DFT-PBEsol predicts that BeHg2Zn2Se5 (space group I-4m2) has a cell volume per atom of 23.5 Å3/atom.
DFT-HSE06 predicts that monoclinic Pb5Te3SSe (space group Cm) has a cell volume per atom of 32.1 Å3/atom.
DFT-r2SCAN gives monoclinic Hg2MgS3 (space group Cc) (+2.4% uniaxial strain along [010]) a cell volume per atom of 25.0 Å3/atom.
r2SCAN+SOC predicts that orthorhombic Ti2ZrGeO8 (space group Pmmm) has a cell volume per atom of 10.8 Å3/atom.
DFT-r2SCAN gives orthorhombic AuPdRhZr (space group Pmmm) (+0.8% uniaxial strain along [010]) a cell volume per atom of 16.3 Å3/atom.
DFT-PBEsol gives GdNi4In (space group F-43m) a cell volume per atom of 14.1 Å3/atom.
DFT-PBEsol gives tetragonal SnAg4Sb (space group P4mm) a cell volume per atom of 20.0 Å3/atom.
DFT-PBEsol predicts that tetragonal Au2TiHf (space group P4mm) has a cell volume per atom of 17.6 Å3/atom.